Calculations on MgNb3 (Pm-3m) with PBE (remark: doubtful: it includes the strain energy of another functional's geometry) yield an energy relative to the Pm-3n structure of 6.740 meV/atom.